Computed values

Calculations on Al(CH3CH(CH2)CH3)2(N(CH3)2) adsorbed on Al-terminated D023-ZrAl3(110) with rev-vdW-DF2 (remark: some starts fell apart, so it may be short-lived) yield a carbon–nitrogen bond length in the adsorbate of 1.48 Å.